Computed values

optB88-vdW predicts that the neutral rhodium vacancy in intermetallic ScRhIn$_5$ (space group P4/mmm) (28-atom cell, from the pure elements) (remark: doubtful: it includes the strain energy of another functional's geometry) has a defect formation energy of 1.09 eV.